DFT results

At the ωB97M-V/SMD//B3LYP-D4 level, the aqueous oxidation of the Si-Ge bond of Si(GeH3)2F-GeH3 (a cluster model of SiGe) by HO2⁻ (3 further explicit waters, etchant at 1 mol/L, multistep oxidation) (remark: this method missed its lab check) shows an electronic complexation energy (reactant complex minus separated reactants) of -36.6 kJ mol⁻¹, an electronic energy of the intermediate adduct with respect to the isolated reactants of -93.0 kJ mol⁻¹, an electronic energy of the second transition state relative to the separated reactants (Ge-O forms, Si-Ge breaks, O-O breaks and H transfer) of -56.0 kJ/mol and an electronic energy change from the isolated reactants to the product complex of -514.4 kJ mol⁻¹.
At the ωB97M-V/SMD//B3LYP-D4 level, the aqueous cleavage of the Si-O bond of Si(OH)-O at a corner of the cage Si4O6, whose other corners bear H (a cluster model of SiO2) by water (3 further explicit waters, in pure water, associative path) (remark: this method missed its lab check) shows an electronic complexation energy (reactant complex minus separated reactants) of -37.7 kJ mol⁻¹, a ΔE$_{elec}$ of TS1 (Si-O formation) vs. separated reactants of -17.9 kJ mol⁻¹, a ΔE$_{el}$ (separated reactants → INT1 adduct) of -28.0 kJ mol⁻¹, a TS2 electronic energy (H transfer, vs. free reactants) of -11.6 kJ mol⁻¹, an electronic energy change on forming the second intermediate (an adduct) from the isolated reactants of -10.6 kJ mol⁻¹ and an E$_{elec}$ of the Si–O cleavage/H-transfer transition state TS3 relative to the sum of the isolated reactant energies of 8.1 kJ mol⁻¹.
According to ωB97M-V/SMD//B3LYP-D4, the HF$_{2}$⁻-induced splitting of the Si–N bond of the water-solvated silicon nitride cluster Si(NHSiH$_{3}$)$_{2}$(NH$_{2}$)-NH$_{2}$ (3 further explicit waters, etchant at 1 mol/L, associative path) (remark: this method missed its lab check) has an electronic complexation energy (reactant complex minus separated reactants) of -48.9 kJ mol⁻¹, a ΔE$_{elec}$ of TS1 (Si-F formation) vs. separated reactants of -45.5 kJ mol⁻¹, a ΔE$_{el}$ (separated reactants → INT1 adduct) of -110.6 kJ mol⁻¹, an electronic energy change on forming the second intermediate (an adduct) from the isolated reactants of -110.9 kJ mol⁻¹, a ΔE$_{elec}$ of the Si–N bond-breaking transition state TS2 vs. separated reactants of -76.6 kJ mol⁻¹ and an electronic energy change from the isolated reactants to the product complex of -128.4 kJ mol⁻¹.
At the ωB97M-V/SMD//B3LYP-D4 level, HF attack on a SiH$_{2}$(OH)-Ge(GeH$_{3}$)$_{3}$ cluster representing SiGe with Si–Ge bond rupture in aqueous medium (3 further explicit waters, etchant at 1 mol/L, associative path) (remark: this method missed its lab check) shows an electronic complexation energy (reactant complex minus separated reactants) of -38.9 kJ mol⁻¹, a TS1 electronic energy relative to infinitely separated reactants (Si-F bond forming, 2 H transfers) of -11.5 kJ mol⁻¹, a ΔE$_{el}$ (separated reactants → INT1 adduct) of -16.4 kJ mol⁻¹, a ΔE$_{elec}$ of the Si–Ge bond-breaking transition state TS2 vs. separated reactants of -15.1 kJ mol⁻¹, an electronic energy of the second intermediate (bond cleaved, new group on the central atom) relative to the separated reactants of -24.7 kJ mol⁻¹ and a ΔE(TS3, H transfer) relative to isolated reactants of -14.5 kJ mol⁻¹.